α-cristobalite SiO2(101) with 4.9 single silanols per nm², reaction OH* + EtOH → OEt* + H2O (surface group's replacement), 1.63 nm² cell
functional: transition-state theory on rev-vdW-DF2//r2SCAN+rVV10
remark: not checked against measurements
log10 of the rate constant of crossing the barrier in s⁻¹ (from the adsorbed state, 300 °C): 0.6
log10 of the rate constant of crossing the barrier in s⁻¹ (from the adsorbed state, 400 °C): 2.3

first intermediate in the aqueous cleavage of the Si-N bond of Si(NHSiH3)(NH2)2-NH2 (a cluster model of silicon nitride) by two HF, 3 further explicit waters, etchant at 1 mol/L, its parts already together, associative path; at this point: adduct
functional: B3LYP-D4/C-PCM
Si-N distance (bond to the leaving group): 2.004 Å
Si-F distance (new bond): 1.725 Å
angle between the new bond and the bond to the leaving group: 178 degrees

amorphous In-Zn-O with In:Zn = 1:2, random O atom, defect-free
functional: r2SCAN with a full core hole
remark: such values missed their lab check; a learned potential made the glass
scatter (1σ) of the centroid of the O K-edge absorption (over 56 sites): 0.23 eV
centroid of the O K-edge absorption (over 528 to 548 eV, with 1 eV broadening, calibrated to ZnO's measured peak, mean over the 4 sites where it's bonded to 2 In and 1 Zn): 538.19 eV
centroid of the O K-edge absorption (over 528 to 548 eV, with 1 eV broadening, calibrated to ZnO's measured peak, mean over the 17 sites where it's bonded to 2 In and 2 Zn): 538.46 eV
centroid of the O K-edge absorption (over 528 to 548 eV, with 1 eV broadening, calibrated to ZnO's measured peak, mean over the 6 sites where it's bonded to 3 In and 1 Zn): 538.40 eV
centroid of the O K-edge absorption (over 528 to 548 eV, with 1 eV broadening, calibrated to ZnO's measured peak, mean over the 19 sites where it's bonded to 1 In and 3 Zn): 538.38 eV
centroid of the O K-edge absorption (over 528 to 548 eV, with 1 eV broadening, calibrated to ZnO's measured peak, mean over the 3 sites where it's bonded to 4 Zn): 538.61 eV

bond scission Rh(CH2CHCH2)(CO)* → Rh(CH2CHCH2)* + CO* on Si-terminated MnP-structure RhSi(011) (b < a < c) bearing 15.2 Si per nm², 1.58 nm² cell
functional: RPBE//rev-vdW-DF2
remark: this method puts whole depositions too far uphill; the surface itself rearranges
reaction energy (each species adsorbed separately): 0.30 eV